Calculations on CaFe2O4-type BaDy2S4 (at 600 K) with r2SCAN+rVV10 yield an a-axis lattice thermal conductivity of 1.4 W/(m·K), a κ_lat (b axis) of 2.7 W/(m·K) and a κL,c of 1.5 W/(m·K).

With r2SCAN+U, we obtain for CoCrO4 (space group Cmcm) a thermal expansion coefficient along the a axis at 300 K of 5.9 10⁻⁶/K, a thermal expansion coefficient along the b axis at 300 K of 8.7 10⁻⁶/K and a c-axis CTE at 300 K of 14.9 10⁻⁶/K.

With r²SCAN, we obtain for BaSi2 (space group P4332) a barium phonon band centre of 84 1/cm and a silicon phonon band centre of 246 1/cm.

Calculations on La4SbTe2Se (space group P2/m) with r2SCAN+rVV10 yield an rms atomic displacement of lanthanum per Cartesian direction at 0 K of 0.038 Å, an rms atomic displacement of antimony per Cartesian direction at 0 K of 0.037 Å, an rms atomic displacement of tellurium per Cartesian direction at 0 K of 0.038 Å and an rms atomic displacement of selenium per Cartesian direction at 0 K of 0.043 Å.

Calculations on n-type conduction in KClO4 (space group Pnma) with HSE06 with spin–orbit coupling yield a 900 K Seebeck coefficient when doped to 1e+18 carriers per cubic centimeter of -563 μV K⁻¹, a 900 K Seebeck coefficient when doped to 1e+19 carriers per cubic centimeter of -366 μV K⁻¹ and a 900 K Seebeck coefficient when doped to 1e+20 carriers per cubic centimeter of -180 μV K⁻¹.

With r2SCAN and r2SCAN+rVV10, we obtain for SrCaZnSbAs (space group Cmc21) (remark: signs depend on the cell's orientation) an ionic contribution to the Pockels coefficient r42 of 0.41 pm/V, an ionic contribution to the Pockels coefficient r23 of -0.16 pm/V, an ionic contribution to the Pockels coefficient r13 of -0.25 pm/V, an ionic contribution to the Pockels coefficient r51 of 0.11 pm/V and an ionic contribution to the Pockels coefficient r33 of 1.37 pm/V.

With r2SCAN+rVV10, we obtain for BiScSe3 (space group R3m) a mass-specific isochoric heat capacity at 298 K of 0.244 J/(g K).

Calculations on HfTaMoO6 (space group P-31c) with r2SCAN+U yield a vibrational free energy F_vib at T = 50 K of 68 meV per atom, a vibrational free energy F_vib at T = 100 K of 67 meV per atom, a vibrational free energy F_vib at T = 200 K of 58 meV per atom, a vibrational free energy F_vib at T = 298 K of 42 meV per atom, a vibrational free energy F_vib at T = 600 K of -42 meV per atom and a vibrational free energy F_vib at T = 1000 K of -209 meV per atom.